Simulation summary

Q: What does B2GP-PLYP-D3(BJ)//ωB97X-D3(BJ) give for the gas-phase dissociative electron attachment e⁻ + Co(MeCp)(CO) → Co(CO) + MeCp⁻ (remark: not checked against measurements; spin-contaminated)?
A: The thermochemical threshold energy at 0 K is 2.34 eV.

Task: estimate the ωB97M-V/C-PCM//B3LYP-D4 result for hydrolysis of Si(OSiH$_{3}$)(OH)$_{2}$–OSiH$_{3}$ (a cluster mimicking SiO$_{2}$) at the Si–O bond promoted by NH$_{3}$(aq) (3 further explicit waters, etchant at 1 mol/L, associative path) (remark: this method missed its lab check).
Answer: Gibbs energy of the reactant complex relative to the separated reactants (25 °C) 18.6 kJ/mol, Gibbs energy of the first transition state relative to the separated reactants (Si-O forms and H transfer, 25 °C) 60.5 kJ/mol, Gibbs energy of the intermediate relative to the separated reactants (adduct, 25 °C) 39.7 kJ/mol, Gibbs energy of the second transition state relative to the separated reactants (Si-O breaks, 25 °C) 70.3 kJ/mol and Gibbs energy of the product complex relative to the separated reactants (25 °C) 25.5 kJ/mol

Q: What does HSE06 hybrid DFT give for the Al$_{Si}$–F$_{O}$ center in low quartz (silica) (charge -1, spin 1/2, about C1 symmetry, nucleus: O with 1 Si at 1.57 Å and 1 Al at 1.72 Å, 3.76 Å from the atom with the most spin) (remark: this charge is never the stable one)?
A: The principal ¹⁷O hyperfine value (smallest in size) is -4.74 MHz, the principal ¹⁷O hyperfine value (middle in size) is -4.75 MHz, the principal ¹⁷O hyperfine value (largest in size) is -9.64 MHz and the core-polarization part of the isotropic ¹⁷O hyperfine coupling is 1.04 MHz.

Q: What does r2SCAN on r2SCAN+rVV10 geometries give for the reaction Si-CH3 + H2 → Si-H + CH4 of one molecule with one Si-CH3 bond in organosilicate glass (SiCOH) with two methyl groups to three Si (modelled as Si27C18O45H54) (at one 1.83 Å bond picked as typical, with the attacked Si bonded to 3 O and 1 C, and the leaving C to 3 H and 1 Si at angles of 109°, 111° and 112° to the bond) (remark: not checked against measurements; the glass is a bond-switching model)?
A: The energy of the molecule beside the bond before it reacts (relative to the free gas and the empty glass) is 0.03 eV.

Task: estimate the DD-RSH-CAM result for Re$_{Zn}$ in wurtzite zinc oxide (remark: this charge state isn't settled).
Answer: distance from the Re atom to its nearest neighbour, O (charge +5) 1.73 Å, displacement of the Re atom from the lattice site (charge +5) 0.26 Å, distance from the Re atom to its nearest neighbour, O (charge +4) 1.74 Å, displacement of the Re atom from the lattice site (charge +4) 0.27 Å, distance from the Re atom to its nearest neighbour, O (charge +3) 1.83 Å and displacement of the Re atom from the lattice site (charge +3) 0.29 Å

Q: What does HSE06-D3(BJ)//r2SCAN+rVV10 give for the reaction Al* + 3 F* + 2 Ga(NMe2)3(g) → Al vacancy + AlF(NMe2)2(g) + 2 GaF(NMe2)2(g) at a top Al atom (originally bonded to 3 F and 3 O) on α-Al$_{2}$O$_{3}$(0001) slab with a fluorinated surface holding 10.2 F per nm² (in a rebuilt form of the surface, 1.37 nm² cell) (remark: r2SCAN+rVV10 missed its lab check on which materials etch; the starting site has a lower form; the surface has many rebuilt forms, and lower ones may exist)?
A: The overall reaction energy per atom removed is 5.05 eV.

Task: estimate the r2SCAN meta-GGA result for an O vacancy in amorphous Ga-Zn oxide (Ga:Zn = 5:1) (mean over O sites bonded to 2 Ga) (remark: a learned potential made the glass; not checked against measurements).
Answer: energy relative to the average O site (charge +2) -0.10 eV

Q: What does HSE06 hybrid DFT give for W on Hf's site next to interstitial H in monoclinic HfO2 in P21/c (in its lowest form at each charge) (remark: the supercell may bias an open shell's anisotropy; not checked against measurements)?
A: The change in formation energy at a hydrostatic volume change of -1.5% (charge -1, Fermi level at the valence band top) is 65 meV, the change in formation energy at a hydrostatic volume change of +1.5% (charge -1, Fermi level at the valence band top) is -35 meV, the change in formation energy at -2% biaxial strain in the (001) plane (charge -1, Fermi level at the valence band top) is 236 meV, the change in formation energy at +2% biaxial strain in the (001) plane (charge -1, Fermi level at the valence band top) is -176 meV, the change in formation energy at -1% strain under uniaxial stress along [100] (charge -1, Fermi level at the valence band top) is 76 meV and the change in formation energy at +1% strain under uniaxial stress along [100] (charge -1, Fermi level at the valence band top) is -82 meV.

Task: estimate the r2SCAN + Landauer transport result for the N-decorated (11$\bar{2}$1)[1$\bar{1}$00] symmetric tilt grain boundary in hcp Ru (interstitial, 2.39 solute atoms per nm²) (remark: this method missed its lab check on pure metals' clean boundaries; may not be converged).
Answer: specific resistance added to the clean boundary's 0.109 fΩ m², specific resistance 0.505 fΩ m², mean electron reflection probability 44.2 % and Landauer conductance per area 0.8751 ×10¹⁵ S/m²

Task: estimate the rev-vdW-DF2 result for SiF adsorbed on Ir(111) (remark: this method missed its lab check).
Answer: formation energy (against HF(g), SiH4(g) and H2(g)) -3.32 eV

Task: estimate the CCSD(T)//ωB97X-D3(BJ) result for the gas-phase dissociative electron attachment e⁻ + GaMe2(OMe) → GaMe(OMe) + CH3⁻ (remark: not checked against measurements).
Answer: thermochemical threshold energy at 0 K 3.18 eV

Task: estimate the DLPNO-CCSD(T)/CBS//B3LYP-D4 plus ωB97M-V/SMD solvation with no outer waters result for Cl⁻ coordination to aqueous [BiCl$_{4}$(H$_{2}$O)$_{2}$]⁻ that releases H$_{2}$O and forms [BiCl$_{5}$(H$_{2}$O)]²⁻ (remark: the same calculation in ωB97M-V/SMD missed its lab check; the method's mean absolute error on like measurements is 9.5 log units).
Answer: log10 of the binding constant at 25 °C 5.7